Crystal, System, Method, Remark, Ti 2p chemical shift relative to the same atom in the absence of the defect [eV]
amorphous HfO2 layer between (001)-oriented TiN electrodes with an additional 5.2 oxygen atoms per square nanometre, Ti atom (bonded to 5 O at 1.77 to 2.49 Å and 1 N at 2.23 Å; bonded to the added O; 2.0 Å into the amorphous HfO2 from the electrode's outer plane) at interstitial O (1.5 Å into the amorphous HfO2 from the electrode's outer plane) in a stack, r²SCAN ΔSCF, "atoms' shifts narrowly missed their lab check; one small model of the interface; the stack has a lower, rebuilt form; includes a wider rearrangement of the stack; atoms move off their sites; a final state screened by an electron from the metal, up to 1 eV under the poorly screened one", 0.77